Computed values

| crystal | symmetry | case | method | result |
|---|---|---|---|---|
| Pd2Rh | I4/mmm, No. 139 | Ir incorporated on the Rh sublattice, sublattice concentration 1/9 | PBEsol+DMFT | largest paramagnetic-state d-shell local moment at long times 0.416 μ_B; maximum short-time (τ = 0) d-shell moment 1.333 μ_B |
| Ru3Ti2Y (110) | P4/mmm, No. 123 | film 4.4 angstroms in thickness | PBEsol+DMFT | largest paramagnetic-state d-shell local moment at long times 0.119 μ_B; maximum short-time (τ = 0) d-shell moment 1.551 μ_B; quasiparticle mass enhancement 1/Z 1.145 |
| TaVO4 | P2/c, No. 13 | - | PBEsol+DMFT | largest paramagnetic-state d-shell local moment at long times 1.944 μ_B; maximum short-time (τ = 0) d-shell moment 2.145 μ_B |
| MnGeCl4 | C2/m, No. 12 | atomically thin sheet, 2-layer stack | PBEsol+DMFT | largest paramagnetic-state d-shell local moment at long times 4.871 μ_B; maximum short-time (τ = 0) d-shell moment 4.883 μ_B |
| TaVMo2S6Se2 | Pm | - | PBEsol+DMFT | largest paramagnetic-state d-shell local moment at long times 0.812 μ_B; maximum short-time (τ = 0) d-shell moment 1.924 μ_B; quasiparticle mass enhancement 1/Z 1.599 |
| Co3Cu | P4/mmm | neutral Co vacancy (next to 12 Co), 32-atom cell | PBEsol+DMFT | largest paramagnetic-state d-shell local moment at long times 0.965 μ_B; maximum short-time (τ = 0) d-shell moment 1.652 μ_B |
| Ni3Cu4 | C2/m | - | PBEsol+DMFT | largest paramagnetic-state d-shell local moment at long times 0.343 μ_B; maximum short-time (τ = 0) d-shell moment 1.001 μ_B; quasiparticle mass enhancement 1/Z 2.119 |
| SnGa3Co4 | R-3m, No. 166 | neutral antisite Co on the Ga sublattice (8-fold site), 32 atoms/cell | PBEsol+DMFT | largest paramagnetic-state d-shell local moment at long times 1.773 μ_B; maximum short-time (τ = 0) d-shell moment 1.936 μ_B |